## gallium aluminum phosphide Ga₃AlP₄ [P-43m], rhenium substitutional on aluminum, an ordered alloy
DD-RSH-CAM results
d_min(Re–P), q = 0: 2.29 Å
Re off-site displacement, q = 0: 0.01 Å
d_min(Re–P), q = -1: 2.29 Å
Re off-site displacement, q = -1: 0.12 Å